Simulation summary

| formula | symmetry | functional | result |
|---|---|---|---|
| ordered Mo3Ge0.5Si0.5 | Pm-3 | r2SCAN | ΔHf -0.24 eV per atom |
| BiMg2O6As | Cmcm | DD-RSH-CAM with spin-orbit coupling | calculated DD-RSH-CAM direct–fundamental gap difference Eg,dir − Eg 0.00 eV |